Simulation summary

compound; case; theory; remark; shortest bond from adsorbate Al to surface Mo [Å]; shortest bond from adsorbate C to surface Mo [Å]; longest Al-C bond length within the adsorbate [Å]
Al(CH3)3 on acac-precovered Mo(321) (1.8 acac/nm²); 1.67 nm² cell, acac: acetylacetonate; rev-vdW-DF2; "an adsorbed state may be short-lived; it may split as it lands; the layer has a lower arrangement that the search missed"; 2.69; 2.33; 2.19